Calculated properties

Al(C2H5)2(iPr-amd) adsorbed on Al-terminated Ni2Al3(10-11), iPr-amd: N,N'-diisopropylacetamidinate / detailed balance with unit sticking on optB88-vdW//rev-vdW-DF2 (remark: the same calculation in rev-vdW-DF2 missed its lab check on binding energies; some starts fell apart, so it may be short-lived) / log10 k_des (s⁻¹) at 200 °C: 2.4 / log10 k_des (s⁻¹) at 300 °C: 6.0 / log10 k_des (s⁻¹) at 400 °C: 8.4
AlCl2(iPr-amd) adsorbed on Al-terminated NiAl(100), iPr-amd: N,N'-diisopropylacetamidinate / detailed balance with unit sticking on r²SCAN+rVV10//rev-vdW-DF2 (remark: the same calculation in rev-vdW-DF2 missed its lab check on binding energies) / log10 k_des (s⁻¹) at 200 °C: -9.5 / log10 k_des (s⁻¹) at 300 °C: -4.2 / log10 k_des (s⁻¹) at 400 °C: -0.5